First-principles data

Compound  Symmetry  Case  Functional  Remark  Result
SiBr3  #148  at p = 3 GPa  evGW@r²SCAN  doubtful: the step to a band edge, which was taken from another method's bands, may not hold here  theoretical band gap 6.67 eV
MgBeCd4Se2Te4  #5  -  DFT-PBEsol  doubtful  low-frequency dielectric constant 10.8